Computed values

At the PBEsol ΔSCF on r2SCAN+rVV10 geometries level, an N atom (bonded to 2 C and Si) of intact adsorbed SiH(NMe2)3 on amorphous InGaZnO4 with a surface OH density of 6.9 nm⁻² (areal coverage of 0.86 per square nanometer) (remark: its lab check passed, but had no case like this; one small patch, and a learned potential made the glass; the surface is metastable, as it has a lower form; at best metastable, as a reacted form is lower) shows an E_B(N 1s) (adsorbate-free surface E_vac = 0, calibrated to one experimental line) of 402.85 eV.

At the optB88-vdW//rev-vdW-DF2 level, RuCl3(a) → RuCl2(a) + Cl(a) on the Ru(0001) facet (remark: this method puts whole depositions too far uphill) shows a ΔE of reaction with adsorbates at infinite separation of -0.86 eV.